{"compound": "FePb2Sb", "space_group": "C2/m", "method": "r2SCAN+rVV10", "remark": "the magnetic order is undecided", "largest atomic moment [μB]": 2.90, "magnetisation [T]": 0.29, "size of the spin polarisation at Fermi level [%]": 17, "lead of parallel spins over the best other order [meV per magnetic atom]": 0.0}
{"compound": "Th₂CuIn intermetallic", "space_group": "Fm3̄m", "method": "r2SCAN", "formation energy [eV/atom]": -0.10}
{"compound": "SrCuMn2O5", "space_group": "Pnma", "method": "r2SCAN+U", "density [g/cm³]": 5.45, "energy above competing phases [meV/atom]": 40}
{"compound": "BiCuNi₂O₄ (bismuth copper nickel oxide)", "space_group": "Cmce", "system": "ISPIN = 1", "method": "r2SCAN+rVV10", "calculated least direct gap [eV]": 0.50}
{"compound": "Zr₄W₂Re₇ intermetallic", "space_group": "R3̄m", "method": "r2SCAN", "formation energy [eV/atom]": -0.30}
{"compound": "Sb2B4O8(C2O4)", "space_group": "C2/c", "method": "r2SCAN+rVV10", "magnetic moment [μB/atom]": 0.00}
{"compound": "Mn₃RuH (manganese ruthenium hydride)", "space_group": "P4/mmm", "method": "r2SCAN", "shear modulus [GPa]": 64, "Young's modulus [GPa]": 165}
{"compound": "AgPtAuO₂ (silver platinum gold oxide)", "space_group": "P2/m", "method": "r2SCAN", "energy above competing phases [meV/atom]": 39, "states at Fermi level [per eV per atom]": 0.27}